crystal  system  theory  remark  ionization potential (IP) [eV]
ordered W₀.₅Mo₀.₅S₁.₅Se₀.₅  free-standing 2D crystal  DFT (r2SCAN)  doubtful  6.05
ordered AlSe₀.₅S₀.₅  free-standing 2D crystal, +2% in-plane biaxial strain  DFT (PBE)  -  5.88
Ga₂SbPSe₆  free-standing 2D crystal  DFT (PBE)  doubtful  5.20
diantimony tritelluride  free-standing 2D crystal  hybrid DFT (HSE06)  -  5.27
AlCrBr₆  free-standing 2D crystal  hybrid DFT (HSE06)  -  7.65
GaTlSSe  free-standing 2D crystal  DFT (LDA)  doubtful  5.21
Mo2SeS3  sheet, -1.6% biaxial strain in its plane  DFT (r2SCAN)  doubtful  5.66
ordered In₀.₇₅Ga₀.₂₅Se  free-standing 2D crystal, +1% in-plane biaxial strain  DFT (PBEsol)  -  5.91
Sn2SeTe  sheet, +3% biaxial strain in its plane  HSE06@PBE  -  4.75
stannous iodide  free-standing 2D crystal  hybrid DFT (HSE06)  -  6.23
zirconium trisulphide  free-standing 2D crystal  HSEsol  -  6.55
ordered Bi₂Se₀.₅Te₂.₅  free-standing 2D crystal, +3.6% in-plane uniaxial strain perpendicular to the shortest lattice vector, other dimensions fixed  DFT (PBE)  -  5.39
ordered W₀.₅Mo₀.₅S₂  free-standing 2D crystal, +0.5% in-plane biaxial strain  HSE06@PBE  -  6.02
GeBiInSe₄  free-standing 2D crystal  DFT (LDA)  doubtful  5.71
gallium monoselenide  free-standing 2D crystal  DFT (PBE)  -  5.81
PtSnZr₂S₈  free-standing 2D crystal, constrained to the Zr₂SnPtSe₈ lattice  hybrid DFT (HSE06)  -  7.13
NaSbSeTe  sheet, -1.2% uniaxial strain along a shortest lattice vector  HSEsol  -  4.72
tin(II) oxide  free-standing 2D crystal  DFT (PBE)  -  5.26
ordered W₀.₇₅Mo₀.₂₅S₁.₇₅Te₀.₂₅  free-standing 2D crystal, -2.4% in-plane biaxial strain  revTPSS  doubtful  5.17
Hf₄P₂Se₃OCl₂  free-standing 2D crystal  HSE06@PBE  doubtful  5.46
CrCoCl₆  free-standing 2D crystal, constrained to the TiCrCl₆ lattice  DFT (PBE)  -  6.37
hafnium(IV) selenide  free-standing 2D crystal, +1.6% in-plane biaxial strain  DFT (LDA)  -  5.74
ordered TiS₁.₅Se₀.₅  free-standing 2D crystal  DFT (r2SCAN)  -  6.50
AlSe  sheet, +1.5% uniaxial strain along a shortest lattice vector  DFT (r2SCAN)  -  5.29
NbSI2  sheet  hybrid DFT (HSE06)  -  5.87
PbSnSSe  free-standing 2D crystal  DFT (PBE)  doubtful  3.77
WSeTe  free-standing 2D crystal  HSE06@PBE  doubtful  5.40
tungsten(IV) telluride  free-standing 2D crystal, uniaxial strain of +0.8% in the sheet plane, transverse to the shortest primitive vector  PW91  -  4.78
NiClI  free-standing 2D crystal  DFT (PBE)  doubtful  5.82
InGaS2  sheet, on the lattice of InGaSe2  HSE06@PBE  doubtful  6.56
PtSnS₂Se₂  free-standing 2D crystal, uniaxial strain of +0.5% in the sheet plane, transverse to the shortest primitive vector  DFT (LDA)  doubtful  5.63
H2ZnO2  sheet, +1% biaxial strain in its plane  DFT (PBEsol)  -  3.85